First-principles data

Crystal, Space group, Method, Sommerfeld coefficient γ in r2SCAN [mJ/(mol K²)]
Sc2Co3Ge5, Cmc21, r2SCAN with the coupling to phonons, 15.85